| Formula | Space group | System | Method | Remark | Result | observed |
|---|---|---|---|---|---|---|
| SiGe | P-3m1 | +4.5% biaxial strain in the (0001) plane | PET-OMAD-S (machine-learned potential) | - | lowest optical phonon at the zone centre (negative if imaginary) 48.00 cm⁻¹ | - |
| aluminium arsenide | - | -1.2% uniaxial strain along [001] | PBE0@PBE | - | calculated band gap 2.67 eV | unstrained AlAs (cubic, F-43m): band gap = 2.16 eV (indirect) |
| SnGe2Te3 | P-3m1 | -1% biaxial strain in the (0001) plane | GGA-PBE | - | energy relative to the unstrained cell 1.529 meV/atom; mean in-plane stress, positive in tension -0.846 GPa | - |
| InSc2GaN4 | I-4m2 | - | GGA-PBE | - | formation energy -0.80 eV/atom | - |
| NbRu2Ir | Fm-3m | - | SevenNet-0 (machine-learned potential) | without LO-TO splitting | highest zone-center phonon 142 cm-1 | - |
| Fe4Ni | R-3m | - | MACE-MPA-0 (machine-learned potential) | without LO-TO splitting | highest zone-center phonon 231 cm-1 | - |
| PtCo3SiS2 | R-3m | - | RPBE | - | magnetic moment 0.39 μB/atom | - |
| Li2InCd | Fm-3m | at 2 GPa | DFT-LDA | - | volume 16.2 Å³/atom | - |
| ScY2O4Cl | P4/mmm | on the lattice of DyY2O4Cl | GGA-PBE | - | calculated smallest direct gap 2.547 eV | - |
| RhCo2Al3 | P-3m1 | - | GGA-PBE | - | volume 12.3 Å³/atom | - |
| tetragonal tungstia | P4/nmm | -1% biaxial strain in the (110) plane | GGA-PBE | - | lattice constant a 5.318 Å; lattice constant c 3.958 Å; density 6.877 g/cm³; mean distance to the nearest neighbour 1.826 Å; longest distance from W to its first shell of neighbours 1.910 Å | unstrained WO3 (monoclinic, P21/c): density = 7.2 g/cm³; unstrained WO3 (α (tetragonal), P4/nmm): a = 5.25, c = 3.915 Å (phase stable 720 to 900 C) |
| WMoO6 | P2_1 | +2% biaxial strain in the (001) plane, other dimensions held | PBE0@PBE | - | calculated band gap 3.48 eV | - |
| AlCoNi | I4mm | - | GGA-PBEsol | - | volume 11.1 Å³/atom | - |
| rhombohedral elemental antimony | - | - | GGA-PBE | - | highest zone-centre vibration of the computed cell 149.8 cm⁻¹ | - |
| TiPdGe | P-62m | -2% uniaxial strain along [11-20] | vdW-DF-cx | - | calculated band gap 0.00 eV | - |
| CaF2 | P42/mnm | - | HSE06@PBE | - | calculated band gap 8.92 eV | CaF2 (Fm-3m): band gap = 12.0 eV (approximate value) |